DFT results

amorphous Hf$_{16}$Ta$_{14.8}$O$_{69.1}$ was studied in r²SCAN with HSE06's shift (remark: a learned potential made the glass), where its calculated optical band gap E$_{g}$ from the Tauc plot equals 4.70 eV and its refractive index (633 nm) equals 2.143.
Within r²SCAN with HSE06's shift, amorphous Ta$_{13.1}$Al$_{10.2}$Hf$_{9.5}$O$_{67.2}$ (remark: a learned potential made the glass) is found to have a calculated optical band gap E$_{g}$ from the Tauc plot of 4.85 eV and a refractive index (633 nm) of 2.004.
Within r²SCAN with HSE06's shift, amorphous Zr$_{12}$Si$_{11.7}$Hf$_{7.7}$Ti$_{2}$O$_{66.7}$ (remark: a learned potential made the glass) is found to have a calculated optical band gap E$_{g}$ from the Tauc plot of 4.52 eV and a refractive index (633 nm) of 1.906.
amorphous Si$_{38.3}$O$_{32.1}$N$_{29.6}$ was studied in r²SCAN with HSE06's shift (remark: a learned potential made the glass), where its calculated optical band gap E$_{g}$ from the Tauc plot equals 5.11 eV and its refractive index (633 nm) equals 1.772.